[r²SCAN] Li4Ag3Ge in Pmmn: magnetization M = 0.00 μ_B/atom
[r²SCAN] NiMn2P2 in P-4m2: magnetization M = 0.00 μ_B/atom
[r²SCAN] GeAs2Te4 in R-3m: magnetization M = 0.00 μ_B/atom
[HSE06] ZrCuCsSe3 in Cmcm: computed smallest direct gap = 1.00 eV
[r²SCAN+U] CoSb2O6 in P4_2/mnm: magnetization M = 0.00 μ_B/atom
[HSE06] Rb2HgS2 in C2/m: computed band gap = 3.24 eV
[r²SCAN] Nb2InB2 in P4/mbm: bulk modulus B = 193 GPa
[r²SCAN+rVV10] MnNi6BeTe in Amm2: calculated density = 7.92 g/cm3, E_hull (compound itself excluded from the hull) = 58 meV/atom, E_coh per atom = 4.55 eV per atom, electronic DOS g(E_F) = 0.68 per eV per atom
[PBE] H3B7O9 in P1: computed smallest direct gap = 5.84 eV
[PBE] NaSrAlF6 in F-43m: calculated density = 3.25 g/cm3, E_hull (compound itself excluded from the hull) = 73 meV/atom, E_coh per atom = 4.91 eV per atom
[PBE] quadruple perovskite V4Cu3AgO12: formation energy from the elements = -1.60 eV per atom
[PBE] Cr2EuB6 in Immm: bulk modulus B = 220 GPa
[r²SCAN] TlYb3 in Pm-3m: magnetization M = 0.18 μ_B/atom
[r²SCAN] V2ZrB6 in P6/mmm: magnetization M = 0.00 μ_B/atom
[r²SCAN] marcasite-type MnSb2 in Pnnm, no spin: atomic volume = 20.6 Å³ per atom
[r²SCAN+rVV10] BiCuSe2 in P3m1: atomic volume = 24.1 Å³ per atom
[HSE06] Ti2Sc2O5Se2 in I4/mmm: atomic volume = 15.8 Å³ per atom
[r²SCAN] NiAs-type ScTe in P63/mmc: calculated density = 5.58 g/cm3, E_coh per atom = 4.49 eV per atom, electronic DOS g(E_F) = 0.686 per eV per atom; vs measured: density 5.65 g/cm³ (hexagonal, 298 K)
[r²SCAN+U] Cr4Sb3AsO16 in Pmm2: largest local moment = 2.41 μ_B, magnetic polarization J = 0.00 T, magnetic energy difference ΔE = E_other − E_FM (lowest-energy other order) = -11 meV per magnetic atom
[r²SCAN] NaGeVO5 in Cc: formation energy from the elements = -2.19 eV per atom
[r²SCAN] Nb3B2H3 in Pmmn: formation energy from the elements = -0.49 eV per atom
[r²SCAN+U] V2CsO5 in P4/n (remark: the magnetic order is undecided): largest local moment = 0.66 μ_B, magnetic polarization J = 0.00 T, magnetic energy difference ΔE = E_other − E_FM (lowest-energy other order) = 0.0 meV per magnetic atom
[r²SCAN+rVV10] LN-type SnZnO3: calculated density = 6.91 g/cm3, E_hull (compound itself excluded from the hull) = 23 meV/atom, E_coh per atom = 4.55 eV per atom
[PBE] EuCo2Ni2B4 in P-4: bulk modulus B = 191 GPa